Q: What does r2SCAN+rVV10 with HSE06 band edges give for the lanthanum oxyfluoride (001) [P4/nmm]/zinc rhodium oxide (100) [Fd-3m] heterojunction?
A: The Ev(LaOF) - Ev(ZnRh2O4) is -0.842 eV and the Ec(LaOF) - Ec(ZnRh2O4) is 2.62 eV.

Task: estimate the r2SCAN+rVV10 with HSE06 band edges result for the SrCaSi (100) [Pnma]/magnesium oxide (100) [Fm-3m] heterojunction.
Answer: Ev(SrCaSi) - Ev(MgO) 4.54 eV and Ec(SrCaSi) - Ec(MgO) -1.31 eV